DFT results

r²SCAN gives fcc Ir(111) leads across roughly 5 Å of liquid-quenched TiN (lowest-energy of 3 small samples, listed bottom to top, close-packed rows parallel, both leads aligned) (remark: a learned potential made the glass; the film has reacted with the leads) an average Bader charge of Ti atoms in the interlayer of 1.82 e and an average Bader charge of N atoms in the interlayer of -1.51 e. GGA-PBEsol predicts that monoclinic (P21/c) ZrO2 with Dy on 6.25% of the cation sites and compensating vacancies on 1.56% of the O sites (stress-free, one quasi-random Zr30Dy2O63 cell) (remark: not checked against measurements; 4f levels left out) has a calculated band gap E_g (counting any defect levels) of 3.61 eV. RPBE//rev-vdW-DF2 predicts that SiH adlayer on the Rh(111) surface (in-plane cell area 1.01 nm²) has an E_form per adsorbate (mean, 15.9 nm⁻², reference states SiH4(g), H2(g)) of -0.46 eV. RPBE//rev-vdW-DF2 gives adsorbed HF on the Ni-terminated (100) surface of δ-Ni2Si (axis convention b < a < c) (remark: the same calculation in rev-vdW-DF2 missed its lab check on binding energies) a harmonic Gibbs free energy of adsorption at 10 Pa and 200 °C of 0.91 eV, a harmonic Gibbs free energy of adsorption at 10 Pa and 300 °C of 1.11 eV and a harmonic Gibbs free energy of adsorption at 10 Pa and 400 °C of 1.30 eV. r2SCAN on HSE06 geometries predicts that arsenic incorporated on the silicon sublattice paired with a carbon vacancy in 4H-silicon carbide (space group P63mc) (4H polytype, charge 0, spin 1/2, on the hexagonal site of Si and the quasi-cubic site of C, about Cs symmetry, nucleus: Si with 4 C at 1.88 to 1.90 Å, 3.06 Å from the atom with the most spin, mean of 2 alike) has a N↑ − N↓ in the atom's Voronoi cell of 0.018 electrons. r2SCAN+rVV10 predicts that the band of the O-H stretch of hydrogen-bonded OH bonded to Si (the highest in wavenumber of 3 such; one mode per cell) at the reacting site after the step O-H* + SiMe2(NMe2)2 → O-SiMe(NMe2)2* + CH4 on SiO2 (amorphous, surface OH: 4.1 nm⁻²) (in-plane cell area of 1.5 nm²) (remark: not checked against measurements; one small patch, and a learned potential made the glass; the product may have lower forms) has an I_IR per cell (E ⊥ surface) of 17 km/mol. r2SCAN with semicore states gives a Ga atom (bonded to 4 O at 1.83 to 1.86 Å) in am-Ga2O3 (undefected host, quenched structure no. 1) (remark: such values missed their lab check; a learned potential made the glass) a NQCC C_Q for Ga-71 of -18.6 MHz. harmonic transition-state theory on rev-vdW-DF2 predicts that the reaction Ti(CH3CH(CH2)CH3)(N(CH3)2)2Cl* + H* → Ti(N(CH3)2)2Cl* + CH3CH(CH3)CH3* on Al-terminated γ-TiAl(110) (remark: this method missed its lab check on barriers) has a log₁₀(k_1/s⁻¹), forward step, per site with θ = 1 for each adsorbed reactant, T = 200 °C of 3.5, a log₁₀(k_1/s⁻¹), forward step, per site with θ = 1 for each adsorbed reactant, T = 300 °C of 5.2, a log₁₀(k_1/s⁻¹), forward step, per site with θ = 1 for each adsorbed reactant, T = 400 °C of 6.4 and a log₁₀(k_−1/s⁻¹), reverse step, per site with θ = 1 for each reacting adsorbate, T = 300 °C of -1.8. HSE predicts that one N atom replacing one O atom in a-InGaZnO4 (O site, defect-free cell: d(O–Ga) = 1.90 Å, d(O–Zn) = 2.13 Å, d(O–In) = 2.18, 2.25 Å) (remark: a learned potential made the glass; not checked against measurements, and a related check on crystals missed; one site in one model) has an ε(+1/-1) − E_v of 1.59 eV. ωB97M-V/SMD//B3LYP-D4 with no outer waters predicts that the aqueous conversion of [Ge(C2H2O3)(OH)2(H2O)] (trigonal bipyramidal, singlet, ligand bound by 1 alcohol O and 1 carboxyl O) to [Ge(C2H3O3)(OH)3] (tetrahedral, singlet, ligand bound by 1 alcohol O, protonated at carboxyl O) (balanced by liquid water; ligand, in any protonation state: glycolate) (remark: not checked against measurements) has a standard Gibbs energy change (ΔG°, 25 °C) of 7.6 kJ/mol. B2GP-PLYP-D3(BJ)//ωB97X-D3(BJ) gives dissociative electron ionisation of an isolated AsCl molecule (products: As, Cl⁺, 2 e⁻) (remark: not checked against measurements) a thermochemical threshold at 0 K of 15.97 eV. scalar-relativistic ωB97M-V predicts that an isolated pair of neutral Mn and La atoms (lowest electronic state found, head-on collision, by centre-of-mass energy) (remark: not checked against measurements) has a minimum interatomic separation R_min in a collision at 1 eV of 1.870 Å, a minimum interatomic separation R_min in a collision at 3 eV of 1.717 Å, a minimum interatomic separation R_min in a collision at 10 eV of 1.513 Å, a minimum interatomic separation R_min in a collision at 30 eV of 1.306 Å, a minimum interatomic separation R_min in a collision at 100 eV of 1.065 Å and a minimum interatomic separation R_min in a collision at 300 eV of 0.850 Å. rev-vdW-DF2 gives an adlayer of Me-amd on Si-terminated CoSi2(111) (1.12 nm² cell, Me-amd: N,N'-dimethylacetamidinate) a work function Φ at 0.9 nm⁻² of 3.79 eV, an average Bader charge per adsorbate at a coverage of 0.9 nm⁻² of -0.65 e, a work function Φ at 1.8 nm⁻² of 2.98 eV, an average Bader charge per adsorbate at a coverage of 1.8 nm⁻² of -0.70 e, a work function Φ at 2.7 nm⁻² of 2.32 eV and an average Bader charge per adsorbate at a coverage of 2.7 nm⁻² of -0.80 e. HSE06-D3(BJ)//r2SCAN+rVV10 predicts that the reaction Hf(NMe2)4 → Hf(NMe2)3* + NMe2* (dissociative adsorption) on uncovered InP(110) surface (A = 1.47 nm² per surface cell) (remark: r2SCAN+rVV10 missed its lab check on barriers; a lower path may exist; the saddle may be that of another motion) has an E_a from the adsorbed state of 0.95 eV, an apparent activation energy (TS relative to the separated reactants) of -1.34 eV, a backward reaction barrier of 0.04 eV and an overall energy barrier (largest rise from any state to a later one) of 0.95 eV. r²SCAN gives wurtzite-type GaN with lithium substituted on 12.5% and phosphorus on 12.5% of the cation sites (stress-free, Ga36Li6P6N48 SQS supercell, one configuration) (remark: the same calculation in r2SCAN+rVV10 missed its lab check) a basal-plane high-frequency permittivity ε_∞,11, 3 ∥ c of 5.26 and an optical dielectric constant along the c-axis of 5.42. GGA-PBEsol predicts that Mn_Mo at the 71° mixed 1/2⟨111⟩ dislocation in molybdenum (Mo) (space group Im-3m) (1/2⟨111⟩(110) slip system, dislocation line along ⟨111⟩, one defect every 8.1 Å along the dislocation) has a d_NN(Mn) in the bulk of 2.7 Å, a Löwdin atomic charge on Mn (bulk) of 0.42 e and a Hirshfeld μ(Mn), bulk site of 2.09 Bohr magnetons.